Computed values

formula	symmetry	case	method	electron effective mass [electron masses]
SrIn₂S₄	Cccm	applied [010]–[100] shear of +1.5%	PW91	0.28